DFT results

The C(O) defect in monoclinic hafnium oxide (O sublattice position coordinated by 3 Hf atoms, mean separation 2.08 Å, total spin magnetization 1 μB (charge state +1), 0 μB (charge state 0), metastable state of the 0 defect) was studied in r2SCAN + one-dimensional multiphonon theory with HSE06 coupling (remark: it has rearranged away from the named sites; one charge is never the lowest (negative U); the carrier changes its orbital on the way; the host also self-traps holes; from an extrapolated curve; such values missed their lab check badly, and real capture can be far faster), where its direct multiphonon-emission cross section for valence-band hole capture at 300 K, q = 0 equals 1e-20 cm².
The Cu(Si) defect in 4H-silicon carbide (h configuration on the Si sublattice, M(q = 0) = 3 μ_B, M(q = -1) = 2 μ_B) was studied in HSE06 + one-dimensional multiphonon theory (remark: other routes probably dominate; such values missed their lab check badly, and real capture can be far faster), where its direct multiphonon-emission cross section for valence-band hole capture at 300 K, q = -1 equals 1e-21 cm², its direct multiphonon-emission cross section for valence-band hole capture at 150 K, q = -1 equals 1e-21 cm², its direct multiphonon-emission cross section for valence-band hole capture at 450 K, q = -1 equals 1.7e-21 cm², its Cp (300 K, direct multiphonon capture, defect charge q = -1 before capture) equals 9.2e-15 cm³/s and its Ea(σp) near 300 K, q = -1 before capture equals 0.02 eV.